DFT results

LDA run on Sr2Cu2Al (R-3m), +1.2% biaxial strain in the (0001) plane finished: average DOS within approximately ±0.2 eV of the Fermi level = 0.676 states/eV per atom
PBEsol+D3 run on BaAl4 (I4/mmm) finished: average DOS within approximately ±0.2 eV of the Fermi level = 0.267 states/eV per atom
PBEsol run on tetragonal Cu3AgMo2Al2 (No. 99) finished: average DOS within approximately ±0.2 eV of the Fermi level = 0.423 states/eV per atom
optB88-vdW run on orthorhombic Bi4Au2Ba (No. 65) finished: average DOS within approximately ±0.2 eV of the Fermi level = 0.484 states/eV per atom
LDA run on Sc5In3 (Cmmm) finished: average DOS within approximately ±0.2 eV of the Fermi level = 1.350 states/eV per atom
PBEsol run on orthorhombic Ga2Ti5ZrO2 (No. 38) finished: average DOS within approximately ±0.2 eV of the Fermi level = 0.605 states/eV per atom
r2SCAN run on monoclinic SnHgGePAs (No. 6) finished: average DOS within approximately ±0.2 eV of the Fermi level = 0.035 states/eV per atom, polycrystalline shear modulus in the Voigt-Reuss-Hill approximation = 23.19 GPa, Hill Young's modulus EH = 59.05 GPa, Poisson's ratio (Voigt–Reuss–Hill average) = 0.273, polycrystalline longitudinal sound velocity = 3.365 km/s, isotropic aggregate VS = 1.880 km/s
r2SCAN+D3(BJ) run on monoclinic NbInS3 (No. 11), +1% biaxial strain in (100), no Poisson relaxation finished: average DOS within approximately ±0.2 eV of the Fermi level = 0.196 states/eV per atom, strain energy per atom = 1.522 meV atom⁻¹, half-trace of the in-plane stress tensor (compression negative) = 1.358 GPa
r2SCAN+D3(BJ) run on orthorhombic CuPtF4 (No. 71), +3% uniaxial strain parallel to [100] finished: average DOS within approximately ±0.2 eV of the Fermi level = 0.267 states/eV per atom, spin polarization near the Fermi level = -79.15 %, maximum site-projected spin moment = 0.593 Bohr magnetons
r2SCAN run on Ti5Mo4Ni (P4/mmm) finished: average DOS within approximately ±0.2 eV of the Fermi level = 1.254 states/eV per atom
HSE06 run on tetragonal Al8Cr (No. 139) finished: average DOS within approximately ±0.2 eV of the Fermi level = 0.379 states/eV per atom, spin polarization near the Fermi level = 9.29 %, maximum site-projected spin moment = 3.765 Bohr magnetons
PBEsol run on monoclinic Ga8LaSr (No. 12) finished: average DOS within approximately ±0.2 eV of the Fermi level = 0.304 states/eV per atom
optPBE-vdW run on monoclinic InV2O6 (No. 12) finished: average DOS within approximately ±0.2 eV of the Fermi level = 0.333 states/eV per atom, spin polarization near the Fermi level = 95.54 %, maximum site-projected spin moment = 0.500 Bohr magnetons
r2SCAN run on hexagonal ZnCaSi (No. 194), (0001) biaxial strain, ε = -2.25% finished: average DOS within approximately ±0.2 eV of the Fermi level = 0.263 states/eV per atom, strain energy per atom = 12.29 meV atom⁻¹, half-trace of the in-plane stress tensor (compression negative) = -4.019 GPa
LDA run on hexagonal ZrCsI3 (No. 194), in the CsTiI3 lattice finished: average DOS within approximately ±0.2 eV of the Fermi level = 0.610 states/eV per atom
AM05 run on tetragonal Ni8MoV (No. 83) finished: average DOS within approximately ±0.2 eV of the Fermi level = 1.180 states/eV per atom
HSE06 run on cubic Co2Ta (No. 227), -3% uniaxial strain parallel to [111] finished: average DOS within approximately ±0.2 eV of the Fermi level = 0.442 states/eV per atom, spin polarization near the Fermi level = 34.70 %, maximum site-projected spin moment = 2.131 Bohr magnetons
PBEsol run on tetragonal MnRhZr4 (No. 97) finished: average DOS within approximately ±0.2 eV of the Fermi level = 1.128 states/eV per atom
LAK run on cubic CuScSr2O6 (No. 225), in the Sr2ScAuO6 lattice finished: average DOS within approximately ±0.2 eV of the Fermi level = 0.538 states/eV per atom
r2SCAN-L run on Ti4Mo (I4/m), +1.5% uniaxial strain along [100] finished: average DOS within approximately ±0.2 eV of the Fermi level = 1.533 states/eV per atom
r2SCAN run on tetragonal Hf8Si (No. 139) finished: average DOS within approximately ±0.2 eV of the Fermi level = 0.882 states/eV per atom, polycrystalline shear modulus in the Voigt-Reuss-Hill approximation = 52.41 GPa, Hill Young's modulus EH = 135.7 GPa, elastic constant C11 = 186.5 GPa, elastic constant C12 = 62.07 GPa, elastic constant C13 = 84.91 GPa
LDA run on orthorhombic Co2IrRu3Nb2 (No. 25) finished: average DOS within approximately ±0.2 eV of the Fermi level = 1.010 states/eV per atom
PBEsol run on hexagonal plutonium(III) hydride (No. 194) finished: average DOS within approximately ±0.2 eV of the Fermi level = 1.549 states/eV per atom, spin polarization near the Fermi level = 97.30 %
PBEsol run on hexagonal VHf6Sb2 (No. 189) finished: average DOS within approximately ±0.2 eV of the Fermi level = 0.757 states/eV per atom
vdW-DF3-opt2 run on tetragonal Ga3AuCa (No. 107) finished: average DOS within approximately ±0.2 eV of the Fermi level = 0.363 states/eV per atom
HSE06 run on tetragonal Ag2TaHf5 (No. 115) finished: average DOS within approximately ±0.2 eV of the Fermi level = 0.688 states/eV per atom
PBEsol+SOC run on cubic PtRhMn4 (No. 216) (remark: not the ground state) finished: average DOS within approximately ±0.2 eV of the Fermi level = 1.528 states/eV per atom, maximum site-projected spin moment = 1.047 Bohr magnetons, maximum absolute site-resolved orbital moment m_orb = 0.028 Bohr magnetons
PBEsol run on CrIn (P4/nmm) (remark: not the ground state; doubtful) finished: average DOS within approximately ±0.2 eV of the Fermi level = 1.023 states/eV per atom, average vF = 3.365 10⁵ m/s
HSE06 run on Cd2Y3 (P4/mmm), at 6 GPa finished: average DOS within approximately ±0.2 eV of the Fermi level = 0.658 states/eV per atom
r2SCAN+SOC run on cubic IrMoTaMn (No. 216) (remark: doubtful) finished: average DOS within approximately ±0.2 eV of the Fermi level = 0.728 states/eV per atom, maximum site-projected spin moment = 3.561 Bohr magnetons, maximum absolute site-resolved orbital moment m_orb = 0.056 Bohr magnetons
r2SCAN run on tetragonal CuCd5 (No. 123) (remark: doubtful: the k-mesh, or the interpolation on it, may be too coarse) finished: average DOS within approximately ±0.2 eV of the Fermi level = 0.357 states/eV per atom
WC run on MgMoMn2B4 (Pmmm) finished: average DOS within approximately ±0.2 eV of the Fermi level = 0.522 states/eV per atom